| compound | symmetry | system | theory | remark | result |
|---|---|---|---|---|---|
| InGaAl2As3Sb | P21 | at 6 GPa | DFT-HSE06 | - | calculated direct band gap 1.605 eV |
| ordered Mg$_{0.5}$Cd$_{0.5}$S$_{5}$ | C2/m, No. 12 | - | DFT (LDA) | doubtful: it includes the strain energy of another functional's geometry | ΔE$_{f}$ -0.2 eV per atom |
| TaAsI | P$\bar{6}$m2, No. 187 | - | r²SCAN+D3(BJ) | - | theoretical density 8.912 g/cm³; average nearest-neighbor distance 2.686 Å; unit cell dimension a 3.609 Å; lattice constant c 25.30 Å; mean first-shell distance at the As site 2.649 Å |
| Mg$_{3}$Cr$_{6}$Pt$_{5}$Cd | R3m, No. 160 | - | DFT-PBE | - | maximum spin magnetic moment on a single atom 3.500 μB |